- Cs<sub>2</sub>MgI<sub>4</sub> [No. 139], (100) slab, d<sub>slab</sub> = 5.8 Å: HSE calculated smallest valence-to-conduction band gap at the same k-point 4.313 eV
- FeOBr [No. 13], neutral Br interstitial (Br<sub>i</sub>), 24-atom host supercell: r2SCANh largest local magnetic moment (spin contribution) 3.966 μB
- TaNb<sub>2</sub>O<sub>6</sub> [No. 136], (001) slab, d<sub>slab</sub> = 17.5 Å: PBEsol+DMFT maximum PM-phase persistent d-shell moment 0.341 μB, instantaneous d-shell moment (maximum over sites) 1.460 μB
- SrNiO<sub>3</sub> [No. 186]: GGA-PBEsol CBM effective mass 1.53 m0
- Mg<sub>3</sub>Te<sub>2</sub>Se [No. 71]: MS-B86bl atomic volume 25 A^3/atom
- TiNi2Te3 [P21/m], Nb substituting for Ti, 1 in 4: r2SCAN+rVV10 a 7.378 Å, lattice constant b 3.778 Å, c-axis lattice parameter 10.15 Å, average nearest-neighbor distance at the 10-coordinate dopant site 2.792 Å, volumetric strain based on volume per atom 0.298 %
- Ba<sub>2</sub>MgBi<sub>2</sub> [No. 15], Na substituting for Mg (Na<sub>Mg</sub>), 1/6 substitution: HSE (remark: doubtful: it includes the strain energy of another functional's geometry) ΔE<sub>sub</sub> 1.0 eV
- Ni<sub>2</sub>InTe [No. 57], (100) slab, d<sub>slab</sub> = 7.9 Å: GGA-PBEsol vacuum work function 4.5 eV
- PrCuSb<sub>2</sub> [No. 129], (100) slab, d<sub>slab</sub> = 4.3 Å: PBEsol+SOC calculated band-gap energy 0.0 eV
- MgNbPt<sub>2</sub> [No. 123], neutral H interstitial defect (H<sub>i</sub>), 32-atom cell, chemical potentials of the pure elements: r2SCAN+SOC (remark: doubtful: it includes the strain energy of another functional's geometry) formation enthalpy 0.3 eV
- HfPt5Pb2 [I4/mmm]: DFT-LDA (remark: doubtful: it includes the strain energy of another functional's geometry) ΔE<sub>mix</sub> vs. Pm-3m Hf<sub>3</sub>Pb and Pm-3m Pt<sub>3</sub>Pb -168.9 meV/atom
- fergusonite YNbO4 [C2/c], Mo substituting for Y, 1 in 4: r2SCAN+rVV10 ΔE<sub>sub</sub> 7.4 eV
- ordered Ba<sub>0.5</sub>Sr<sub>0.5</sub>PdP [No. 164], (11-20) slab, d<sub>slab</sub> = 8.3 Å: r²SCAN surface energy γ 1.0 J m⁻²
- RbAg3Se2 [C2/m], (100) surface, 15.0 Å film: GGA-PBEsol mean density of states in a window of roughly ±0.2 eV centred on E<sub>F</sub> 0.059 states/eV per atom
- TiPdIn [P-62m], (10-10) surface, 17.6 Å film: HSE calculated band-gap energy 0.0 eV
- CsPbBiCl6 [P312]: PET-OMat-S (machine-learned potential) bulk elastic modulus 11 GPa